Computed values

r2SCAN molecular dynamics run on bare amorphous Al2O3, one impact of a neutral 25 eV Ar atom, incident along the normal, on a line that passes 0.83 Å from O 1.5 Å below the top and 1.21 Å from Al 1.9 Å below the top, slab at 0 K, at the moment of the greatest force on the projectile (remark: one trajectory, not a mean; a learned potential made the glass) finished: force on the incident particle = 21.1 eV/Å, nearest-neighbour projectile–O separation dNN = 1.74 Å, depth of the projectile relative to the highest host atom (positive below, negative above) = 0.29 Å, projectile kinetic energy = 12.68 eV
r2SCAN molecular dynamics run on freestanding 1LG, one impact of a neutral 25 eV Kr atom, incident along the normal, aimed at a point 0.1 Å from the highest C atom, on a line that passes 0.10 Å from C at the top and 1.36 Å from C at the top, slab at 0 K, at the moment of the greatest force on the projectile (remark: one trajectory, not a mean) finished: force on the incident particle = 19.1 eV/Å, nearest-neighbour projectile–C separation dNN = 1.87 Å, depth of the projectile relative to the highest host atom (positive below, negative above) = -1.35 Å, projectile kinetic energy = 9.99 eV